DFT results

Compound & Space group & Case & Method & Remark & Result \\
\hline
polar orthorhombic (Pca21) HfO$_2$ with Al on 6.25% of the cation sites and Nb on 6.25% of the cation sites & - & biaxially strained (0%) (001) film, one Hf$_{28}$Al$_2$Nb$_2$O$_{64}$ special quasi-random supercell, monodomain state, direction 1 the long axis and direction 3 the polar axis, with P measured from fluorite & r²SCAN & not checked against measurements & elastic tensor component C$_{44}$ 90 GPa; elastic tensor component C$_{55}$ 72 GPa; elastic tensor component C$_{66}$ 119 GPa \\
clean Ru(0001) & - & H2O adsorbed on a full inhibitor layer of 3-hexyne (bound by hexyne → C6H9* + ½ H2; 3.2 per nm²), in-plane cell area 1.57 nm² & RPBE//r2SCAN+rVV10 & r2SCAN+rVV10 missed its lab check on layers' densities and losses & molecular ΔE$_{ads}$ (negative for binding) 0.42 eV \\
4H-SiC & P63mc & Au on Si's site, on the hexagonal site of Si, net spin 1 μB at charge -2 and 0 μB at charge -3 & DD-r2SCAN & - & ΔQ (-2/-3) 0.58 amu^½ Å; largest atomic displacement between the -2 and -3 charge states 0.05 Å \\
rock-salt AlN co-doped with 16.7 at.% Mg and 16.7 at.% Zr (cation basis) & - & fully relaxed, single Al$_{32}$Mg$_8$Zr$_8$N$_{48}$ SQS & HSE06 on r2SCAN+rVV10 geometries & the same calculation in r2SCAN+rVV10 missed its lab check & relative energy with respect to the wurtzite phase 138.6 meV per formula unit \\
(111)-oriented TiN with O on every N site of the next growth layer and H attached to one of every three such O atoms & - & Mo atom (bonded to 6 F, and to Ti of the surface) of intact adsorbed MoF6, θ = 1.08 nm⁻² & PBEsol ΔSCF on r2SCAN+rVV10 geometries & not checked against measurements; an idealized termination; may be in another magnetic state; a bond of the surface opens; less sure for a transition metal in a compound & Mo 3d5/2 BE shift from Mo with 6 bonded F neighbors in MoF$_6$ vapor (WF of the adsorbate-free surface added) -9.76 eV \\
ZB gallium arsenide & - & As vacancy, total magnetic moment 1 μB for q = 0 and 0 μB for q = -1 & DD-r2SCAN & one charge is never the lowest (negative U); one vibration describes it poorly; such values missed their lab check & ħΩ (charge 0, 0/-1 configuration coordinate) 10 meV; Huang–Rhys factor S for relaxation in charge state -1 from the geometry of charge state 0 48; ħΩ (charge -1, 0/-1 configuration coordinate) 14 meV \\
a 3-atom Ti cluster on bare Si(100), with buckled dimers (p(2×2)) & - & lowest form found, unreacted with the surface & PBEsol & the same calculation in r2SCAN+rVV10 missed its lab check; may include a change of the surface itself; an atom lies within the surface; rests on an intact structure that is metastable against reacting with the surface; the flat form isn't level & energy per atom to break the cluster up completely into isolated adatoms on the surface -0.24 eV; energy to remove one atom from the cluster as an isolated adatom 0.24 eV; formation energy per atom with respect to bulk metal 0.08 eV; cluster binding energy per atom with respect to atoms in vacuum (> 0 if bound) 5.74 eV \\
Si-terminated NbSi$_2$(10-12) with one Nb atom 0.7 Å below the surface replaced by Pt & - & - & r2SCAN+rVV10 on rescaled rev-vdW-DF2 geometries & the same calculation in rev-vdW-DF2 missed its lab check on pure metals & substitution energy of Pt for Nb relative to bulk Pt and bulk Nb 0.00 eV; energy of segregation from the corresponding site 4.1 Å deep to this site (negative if favorable) -1.64 eV \\
amorphous HfO$_2$ film surface with an areal OH density of 6.7/nm² & - & full inhibitor layer of 2,2,6,6-tetramethyl-3,5-heptanedione (enol) (bound by Hthd + OH* → C11H19O2* + H2O), surface cell area 1.19 nm², 1.7 molecules nm⁻² & r2SCAN+rVV10 & this method missed its lab check on layers' densities and losses; one patch of a glass that a learned potential made & layer-averaged reaction energy per molecule -0.85 eV; reaction energy of re-inserting the least stable molecule into the layer -0.82 eV \\
A-lanthanum oxide & - & O vacancy, 6-fold La-coordinated O site, mean distance 2.73 Å, total magnetic moment 0 μB for q = 0 and 1 μB for q = -1 & r²SCAN & one charge is never the lowest (negative U); one charge would lose its carrier to a band & ΔQ (0/-1) 2.33 amu^½ Å; largest atomic displacement between the 0 and -1 charge states 0.09 Å \\
reaction IrO(EtCp)* → IrO* + (EtCp)* on Ir(111) & - & - & rev-vdW-DF2 & this method missed its lab check; a much lower path may exist; DFT didn't follow the whole path & activation energy (E$_a$) relative to the adsorbed reactant state 1.10 eV \\
Ga$_2$MgSc$_2$ & P4/mbm & at the r2SCAN equilibrium geometry & HSE06 + Boltzmann transport with a constant mean free path & not checked against measurements & transverse orbital magnetoresistance ratio averaged over three axes for field times mean free path of 100 T nm 2.1 %; transverse orbital magnetoresistance ratio averaged over three axes for field times mean free path of 1000 T nm 42 %; orbital Δρ$_∥$/ρ$_0$ averaged over three axes at Bℓ = 100 T·nm 1.1 %; orbital Δρ$_∥$/ρ$_0$ averaged over three axes at Bℓ = 1000 T·nm 20 % \\